Simulation summary

NiAs-type BiNi by GGA-PBEsol => lattice constant a 4.103 Å, lattice constant c 5.162 Å, density 11.81 g/cm³, mean distance to the nearest neighbour 2.639 Å, shortest distance between two atoms 2.581 Å [measured: a = 4.078, c = 5.371 Å (NiAs type)]
MoWSSe3 in P3m1, arsenic-on-selenium substitution (AsSe) (site 3 of 3), 1 in 12 by PBE+D3(BJ) => lattice constant a 3.249 Å, lattice constant c 12.42 Å, mean distance from the doped site to its 3 nearest neighbours 2.519 Å, change in volume per atom -0.952 %